According to PET-OMat-S (machine-learned potential), Co5Pt4 (space group I4/mmm) (remark: without LO-TO splitting) has an ω_max(Γ) of 246 1/cm.
At the MACE-MPA-0 (machine-learned potential) level, Ga₂Al₄AsSb₅ (space group Pmm2, orthorhombic) (remark: without LO-TO splitting) shows an ω_max(Γ) of 295 1/cm.